Calculated properties

compound, symmetry, system, functional, remark, result
reaction AlH3(N(CH3)3)* → AlH3* + N(CH3)3* on Al/Rh-terminated RhAl(110) precovered with 5.9 Cl per nm², -, surface cell area 1.01 nm², optB88-vdW//rev-vdW-DF2, "the same calculation in rev-vdW-DF2 missed its lab check on clean surfaces' barriers; the barrier may be too high, as the path starts above the reactants' lowest state; only an estimate, as no saddle converged", "ETS − E(gas-phase reactant) -1.68 eV; transition-state destabilisation relative to the clean surface, both energies referenced to the gas (positive = less stable) 0.46 eV"
"H loss from cyclo[C(CH2CH3)(SiH3)CHCHCHCH]* to the surface, giving cyclo[C(CH2CH3)(SiH2)CHCHCHCH]* + H*, on Co/Si-terminated CoSi2(110)", -, -, optB88-vdW//rev-vdW-DF2, not checked against measurements, ΔEr (each adsorbed species calculated separately) -0.72 eV
gaseous Se(NEt2)(OH)⁻, -, "doublet, anion of: (diethylamido)(hydroxo)selenium", ωB97X-D3(BJ), -, r(Se-N) 1.991 Å; r(Se-O) 2.094 Å; angle N-Se-O 150 °
OH-terminated α-cristobalite SiO2(101) with 4.9 single Si-OH groups per nm², -, "band of the symmetric C-H stretch of CH3 bonded to N (6 modes per cell) at the reacting site after the step Ge-O-H* + Hf(NMe2)4 → Ge-O-Hf(NMe2)3* + HNMe2 (earlier: GeCl4 binds at O-H and loses Cl as HCl, then H2O replaces the grafted group's Cl with OH, releasing HCl (three times)), cell area 1.6 nm²", PBEsol, such values missed their lab check in r2SCAN+rVV10; the product may have lower forms, ω_harm (intensity-weighted mean) 2872 1/cm
gaseous CoCp(NMe3)⁻, -, "quartet, in loosely held pieces, anion of: (cyclopentadienyl)(trimethylamine)cobalt", ωB97X-D3(BJ), the ion is at best metastable, ZPE 5.521 eV
diamond (C), -, "Ru substitutional (Ru(C)), charge -1, spin 1/2, about C3v symmetry, nucleus: C with 4 C at 1.52 to 1.55 Å, 3.8 Å from the atom with the most spin, mean of 3 alike", HSE06, -, smallest-magnitude principal component of the carbon-13 HFC tensor 40.9 MHz; middle principal component of the carbon-13 HFC tensor (ordered by magnitude) 41.2 MHz; largest-magnitude principal value of the ¹³C hyperfine tensor 47.6 MHz; core-polarization correction to the ¹³C Fermi-contact hyperfine coupling -1.33 MHz
MoN, Pnma, "Au migration by the vacancy mechanism, on Mo's site, paired with a vacancy of Mo, axes b < c < a, rich limits set by the pure elements or spontaneous vacancies, ignoring other compounds", r2SCAN, "this method missed its lab check; the perfect host can distort, which makes this less sure; a structure wasn't relaxed in its final electronic state; diffusion in real samples may be far faster", "activation energy of diffusion with equilibrium vacancies, Mo-rich 3.10 eV; activation energy of diffusion with equilibrium vacancies, N-rich 2.08 eV"
amorphous In-Ga-Zn-O (In:Ga:Zn = 1:4:1), -, "O atom (bonded to 1 In and 2 Ga; 2.94 Å from the defect) at an O vacancy (charge 0; the missing O was bonded to 2 Ga and 1 Zn; nearest metals Ga at 1.6 Å, Zn at 1.7 Å, Ga at 2.2 Å, Ga at 2.6 Å and In at 3.3 Å)", r2SCAN, such values missed their lab check; a learned potential made the glass, ¹⁷O quadrupolar coupling constant C_Q 6.07 MHz; quadrupolar asymmetry 0.31
SiClCH3(a) → SiCH3(a) + Cl(a) on Ti5Si3(0001)-Si/Ti, -, -, rev-vdW-DF2, not checked against measurements; the program warned about an electronic state, ΔEr (each adsorbed species calculated separately) -1.11 eV
bare wurtzite ZnO(10-10), -, "reaction SiH3* → SiH2* + H* (further dissociation; following SiH3(NiPr2) → SiH3* + NiPr2*; the grafted Si is bonded to one O of the surface), 1.34 nm² cell", r²SCAN+rVV10, not checked against measurements, "E_rxn -0.37 eV; E_rxn to the product, at the best site located -0.55 eV"
monoclinic HfO2, P21/c, "Ti–O complex (Ti(Hf)–O(i)), charge +1, spin 1/2, about C1 symmetry, nucleus: O with 3 Hf at 2.04 to 2.13 Å and 1 O at 2.33 Å, 2.33 Å from the atom with the most spin", r²SCAN on HSE06 geometries, -, nuclear quadrupole coupling constant of ¹⁷O 0.98 MHz; atomic spin population (Voronoi partitioning) 0.094 electrons
rutile SnO2, P42/mnm, "Nb on Sn's site next to Zn on Sn's site, charge 0, spin 1/2, about Cs symmetry, nucleus: Sn with 6 O at 2.04 to 2.09 Å, 4.82 Å from the atom with the most spin, mean of 2 alike", DD-PBE0 on HSE06 geometries, the isotropic part lacks core polarization, isotropic ¹¹⁹Sn hyperfine coupling constant A_iso 12.9 MHz; axial component b of the tin-119 hyperfine tensor (A∥ = A_iso + 2b) -0.86 MHz
rupture of the Si-N bond of Si(OH)2F-NHSiH3 (cluster model of silicon nitride) in aqueous solution by the anion HO2⁻ with its O-O bond kept, -, "3 additional explicit water molecules, 1 M etchant, associative mechanism", ωB97M-V/SMD//B3LYP-D4, "this method missed its lab check; in ωB97M-V/SMD it lies below a neighboring minimum, so is no barrier from that side", "ΔG of TS2 vs. separated reactants (H transfer, 25 °C) 8.2 kJ/mol"
"Pca2_1 HfO2:(Al,Gd) with 6.25% Al and 6.25% Gd on the cation sublattice and 3.12% charge-compensating V_O on the O sublattice", -, "stress-free, Hf28Al2Gd2O62 SQS supercell, one configuration", r²SCAN+rVV10, the polar phase is strongly distorted, "cell volume per cation 33.22 Å³; average polar distortion amplitude per anion, measured from the fluorite positions 0.149 Å"
amorphous In-Zn mixed oxide with a molar In-to-Zn ratio of 1:2, -, "O atom (neighbours Zn at 1.89 Å (which has 3 O), Zn at 2.07 Å (4 O), In at 2.29 Å (6 O), In at 2.32 Å (5 O); 2.3 Å from the defect) at an O vacancy (charge 0; the missing O was bonded to 5 Zn; nearest metals Zn at 1.7 Å, Zn at 1.8 Å, Zn at 2.0 Å, Zn at 2.1 Å and Zn at 2.5 Å)", HSE06 on r²SCAN geometries, such values missed their lab check; a learned potential made the glass; it may ionize in a larger cell, ¹⁷O quadrupolar coupling constant C_Q 2.47 MHz; quadrupolar asymmetry 0.24
second transition state in the aqueous cleavage of the Si-O bond of Si(OH)2-O in the ring Si(OH)2O(SiH2O) (a cluster model of strained SiO2) by HF2⁻ with NH4⁺, -, "3 further explicit waters, etchant at 1 mol/L, its parts already together, associative path; at this point: Si-O breaks and H transfer", ωB97M-V/SMD//B3LYP-D4, -, Si-O Wiberg bond order (bond to the leaving group) 0.29; IAO partial charge of the central Si 1.92 e; q_IAO(leaving O) -1.00 e
dissociation of adsorbed O2 into 2 adsorbed O on Ir(211) precovered with 1.6 MeCp per nm², -, surface cell area 1.82 nm², RPBE//rev-vdW-DF2, an adsorbed state may be short-lived; no saddle was found on the path, "top of the proposed energy profile, referenced to the adsorbed reactant 0.00 eV"
"freestanding HfO2 membrane with (100) faces and 6 cation layers, derived from the polar oIII polymorph (Pca2_1)", -, "polar axis c, 1×2 cell, bare, doped with 1 Al for Hf and 1 F for O per 51 Å² cell, dopants in the middle layers", r²SCAN+rVV10, not checked against measurements; the doped film is only metastable, dopant-induced mean bond-vector change of cation layer 1 (counted from each surface and averaged over both faces) 0.22 Å; dopant-induced mean bond-vector change of cation layer 2 (counted from each surface and averaged over both faces) 0.24 Å; dopant-induced mean bond-vector change of cation layer 3 (counted from each surface and averaged over both faces) 0.36 Å
zircon-type HfSiO4, -, "Co replacing Hf (Co(Hf)), net spin moment: 5 μB for charge 0, 4 μB for charge -1", r2SCAN, from an extrapolated curve; such values missed their lab check, "reorganisation energy λ for q = 0, starting at the q = -1 equilibrium geometry 0.71 eV; Huang–Rhys factor for lattice relaxation after the charge-state change -1 → 0, evaluated in charge state 0 18"
AlN(10-10) with one NH2 on each surface Al atom and one H on each surface N atom, -, "C atom (in C5H7O2, which has no bond to the surface; bonded to H and 2 C) of reacted acetylacetone (enol) (split into C5H7O2 (with no bond to the surface) and H (on N)), at a coverage of 1.08/nm²", HSE06 ΔSCF on r²SCAN+rVV10 geometries, "its lab check passed, but had no case like this; other products may be lower", binding energy Eb of the carbon 1s level with respect to the vacuum level of the surface without adsorbates (calibrated to one measured line) 288.02 eV
amorphous Ga-Zn mixed oxide with a molar Ga-to-Zn ratio of 5:1, -, "O atom (of a hydroxyl; neighbours Ga at 1.90 Å (which has 4 O), Ga at 1.90 Å (4 O); H at 0.969 Å; 0.97 Å from the defect) at interstitial H (charge +1; as a hydroxyl; nearest metals Ga at 2.5 Å, Ga at 2.5 Å, Ga at 2.8 Å, Zn at 3.1 Å and Zn at 3.3 Å), 1 eV broadening, energies calibrated against the measured ZnO peak", LAK with a full core hole on r²SCAN geometries, not checked against measurements; a learned potential made the glass, "O K-edge absorption cross section at the 1st of 2 peaks 1.85 Mb; σ_peak (O K-edge, 2nd of 2 peaks) 1.04 Mb"
amorphous In-Ga-Zn-O (In:Ga:Zn = 4:1:1), -, "In atom (neighbours O at 2.11, 2.12, 2.14, 2.19, 2.24 and 2.38 Å; nearest metal In at 3.13 Å; 4.39 Å from the defect) at an O vacancy with one H 2.0 Å away (charge 0; as H on metal; the missing O was bonded to 3 In and 1 Zn; the metals nearest to the vacant site are In at 1.9 Å, Ga at 1.9 Å, In at 2.5 Å, In at 3.0 Å and Zn at 3.0 Å)", r2SCAN, a learned potential made the glass; the structure isn't a minimum in HSE06; it may ionize in a larger cell; this form is never the stable one in HSE06, s-orbital spin population in the atom's PAW sphere 0.001 electrons; atomic p spin population (PAW sphere) 0.000 electrons; d component of the site-projected spin magnetisation (PAW sphere) 0.000 electrons
added P atom in a-Ta50N32O18, -, "relaxed from the largest voids, site-averaged", PBEsol on r²SCAN geometries, the same calculation in r2SCAN missed its lab check; a learned potential made the glass; a lower path may be missing; the glass settled further at some sites; single hops understate the barrier to diffusion, lowest single-hop migration barrier 1.60 eV; saddle-point solution energy of the lowest-barrier hop vs. bulk P 0.58 eV
am-InGaZnO4 with a surface OH concentration of 6.9 per nm², -, "Cl atom (in Cl4Ta; bonded to Ta; accepting an H bond from O; one of 2 alike) of reacted TaCl5 (split into Cl4Ta (on In and O) and Cl (on Ga)), at a coverage of 0.86/nm²", PBEsol ΔSCF on r²SCAN+rVV10 geometries, "not checked against measurements; one small patch, and a learned potential made the glass; the surface is metastable, as it has a lower form; other products may be lower", "core-level Cl 2p3/2 binding-energy shift relative to Cl bonded to Ta in gaseous TaCl5, a mean over 5 such atoms -2.48 eV"
the reaction SiF4* → SiF3* + F* on Si-terminated tetragonal WSi2(112) precovered with 14.5 Si per nm², -, 1.24 nm² cell, harmonic transition-state theory on rev-vdW-DF2, "this method missed its lab check on clean surfaces' barriers; an adsorbed state may be short-lived; the barrier may be far too high, as the path may not begin at the reactant's lowest pose; the search may have missed a lower arrangement of the layer; DFT didn't follow the whole path", "log10(k1/s⁻¹), forward step, T = 200 °C 4.2; log10(k1/s⁻¹), forward step, T = 300 °C 5.5; log10(k1/s⁻¹), forward step, T = 400 °C 6.4"
C diffusion along the coincidence interface of Ir(111) with N-terminated wurtzite AlN(000-1), -, "near-coincidence 4:3 cell, rotated through 30°, AlN layer under 1% and 1% in-plane strain", r2SCAN, this method missed its lab check; an idealized interface, energy change on segregation from the lowest-energy site in bulk Ir (negative if energetically favourable) -1.71 eV
gas-phase dissociative ionization e⁻ + LaCp2Br → LaCp2⁺ + Br + 2 e⁻, -, -, r²SCAN-D4//ωB97X-D3(BJ), not checked against measurements, 0 K thermochemical limit for the reaction 9.43 eV
4H-SiC, -, "B–Mg complex (B(Si)–Mg(Si)), polytype 4H, defect charge -2, local symmetry C1", RPBE at r²SCAN's lattice, -, shortest B–C bond length at the defect 1.659 Å
anatase TiO2 with 1 Zn for Ti and 1 W for Ti in 16 formula units, -, "lowest arrangement found, stress-free, space group Pmm2", r²SCAN+rVV10, not checked against measurements, theoretical energy band gap 2.34 eV
reaction NO* → N* + O* on Al/Cu-terminated η2-CuAl(001) (axes b < c < a), -, -, rev-vdW-DF2, not checked against measurements, ΔEr (each adsorbed species calculated separately) -2.46 eV
"Tm:Hf0.5Zr0.5O2 in the antipolar Pbca phase, 6.25 cation% Tm, with compensating V_O on 1.56% of O sites", -, "stress-free, Hf15Zr15Tm2O63 SQS supercell, one configuration", r²SCAN+rVV10, -, average effective coordination number of O 3.4; average bond length of O 2.141 Å
zinc-blende GaSb, -, "Si replacing Sb (Si(Sb)), most stable geometry for each charge state", DD-r²SCAN, not checked against measurements, "triply degenerate eigenvalue of the elastic dipole tensor (q = -1, EF = Ev, > 0 for dilatation of the crystal) -5.6 eV"